Task: estimate the r2SCAN and r2SCAN+rVV10 result for AgC4N3 (Ima2) (remark: signs depend on the cell's orientation).
Answer: r23 3.66 pm/V, r33 -3.10 pm/V, r13 2.29 pm/V, r42 2.19 pm/V and r51 0.81 pm/V

Q: What does r2SCAN give for Ni7PtSi8 (P-1)?
A: The average phonon frequency of the Ni atoms is 206 cm-1, the average phonon frequency of the Pt atoms is 129 cm-1 and the average phonon frequency of the Si atoms is 310 cm-1.

Task: estimate the r2SCAN result for Nb3Sb2Te5 (I-43m).
Answer: minimum Nb–Te interatomic distance 2.89 Å and minimum Nb–Sb interatomic distance 2.91 Å

Task: estimate the r2SCAN+U result for CaMoO3 (P2_1/c).
Answer: minimum Mo–O interatomic distance 2.00 Å and minimum Ca–O interatomic distance 2.34 Å

Q: What does r2SCAN give for Rb2Cu2TiS4 (P4_2/mcm)?
A: The calculated smallest direct gap is 2.11 eV.

Task: estimate the r2SCAN result for La3Ga5SiO14 (P3).
Answer: La RMS displacement per axis at 298 K 0.083 Å, Ga RMS displacement per axis at 298 K 0.085 Å, Si RMS displacement per axis at 298 K 0.079 Å and O RMS displacement per axis at 298 K 0.108 Å

Task: estimate the r2SCAN+SOC result for electrons as charge carriers in In2Te2S (Imm2).
Answer: maximum PF/τ at room temperature 11 ×10¹⁰ W/(m K² s), maximum PF/τ at 600 K 36 ×10¹⁰ W/(m K² s) and maximum PF/τ at 900 K 65 ×10¹⁰ W/(m K² s)

Task: estimate the r2SCAN result for RbIn3Cr2O8(OH)6 (R-3m).
Answer: constant-volume specific heat (Cv, 298 K) 0.553 J/g·K

Task: estimate the r2SCAN result for ZrIn2 (I4_1/amd).
Answer: Tc assuming an effective Coulomb repulsion μ* of 0.10 0.00 K and Tc assuming an effective Coulomb repulsion μ* of 0.16 0.00 K

Q: What does r2SCAN+SOC give for electrons as charge carriers in DyBi2O4Cl (P4/mmm)?
A: The S (300 K, doping 1e+18 cm⁻³) is -348 uV/K, the S (300 K, doping 1e+19 cm⁻³) is -164 uV/K and the S (300 K, doping 1e+20 cm⁻³) is -47 uV/K.

Q: What does r2SCAN+rVV10 and r2SCAN give for BiSiTe3 (R-3)?
A: The αe is 0.406, the electron polaron binding energy is 6.1 meV, the electron polaron effective mass is 0.16 mₑ, the hole Fröhlich coupling constant is 0.940, the polaron binding energy for holes is 15 meV and the polaron mass for holes is 0.79 mₑ.

Q: What does HSE06+SOC give for AgIn5Te8 (P-42m)?
A: The thermoelectric power of the undoped crystal at 600 K with density-of-states scattering is -724 uV/K and the thermoelectric power of the undoped crystal at 900 K with density-of-states scattering is -487 uV/K.

Task: estimate the r2SCAN result for LaBi3Ti3O12 (Pc).
Answer: highest electromechanical coupling k² in the thickness-shear mode 27.0 %, maximum e31,f 3.42 C m⁻² and (e31,f²/ε)_max 17.4 GPa

Task: estimate the HSE06+SOC result for mobile holes (h⁺) in La6WO12 (R-3) (remark: The holes are so heavy that they may hop rather than move in bands, which the calculation assumes).
Answer: S (300 K, doping 1e+18 cm⁻³) 784 uV/K, S (300 K, doping 1e+19 cm⁻³) 585 uV/K, S (300 K, doping 1e+20 cm⁻³) 387 uV/K and S (300 K, doping 1e+21 cm⁻³) 191 uV/K

Task: estimate the r2SCAN result for IrS2 (Pnma).
Answer: average phonon frequency of the Ir atoms 159 cm-1 and average phonon frequency of the S atoms 333 cm-1

Task: estimate the r2SCAN+SOC result for mobile holes (h⁺) in Zr2Pt2AlSb (I-42d) (remark: The undoped crystal's own electrons and holes change the coefficient by 10 μV/K or more up to 10¹⁸ per cm³ at 900 K, and the second set's often at heavier doping and lower temperature too. Those values hang on the gap, and on giving electrons and holes the same relaxation time. HSE06 gives these bands a gap of 1.33 eV).
Answer: S (300 K, doping 1e+18 cm⁻³) 623 uV/K, S (300 K, doping 1e+19 cm⁻³) 425 uV/K, S (300 K, doping 1e+20 cm⁻³) 230 uV/K and S (300 K, doping 1e+21 cm⁻³) 72 uV/K